Simulation summary

Formula, Symmetry, Case, Functional, Remark, Defect formation enthalpy ΔH_f [eV]
cubic As3 Ge5, "Pm-3m, no. 221", "neutral As-on-Ge antisite defect (As(Ge)) (next to 6 Ge), supercell size: 32 atoms, chemical potential limit: Ge-rich", DFT (PBEsol), doubtful: it includes the strain energy of another functional's geometry, -0.56
TaWS4, P-3m1, "neutral S vacancy (site 1 of 4), 36-atom cell, from the pure elements", LAK, doubtful: it includes the strain energy of another functional's geometry, 2.59
cubic Laves phase Au2Pb, -, "neutral missing Au atom (v(Au)), supercell size: 24 atoms, chemical potential limit: Pb-rich", PET-OMat-S+D3(BJ) (machine-learned potential), -, 0.62
rhombohedral C3 Hf2 W2, "R-3m, no. 166", "neutral missing Hf atom (v(Hf)), 28-atom host supercell, chemical potentials taken from the elemental phases", r2SCAN meta-GGA, doubtful: it includes the strain energy of another functional's geometry, 2.98